Computed values

When orthorhombic AgCuZnSnTe4 in Ama2, No. 40 is calculated with GGA-PBEsol, the volume per atom is 29.5 A^3/atom.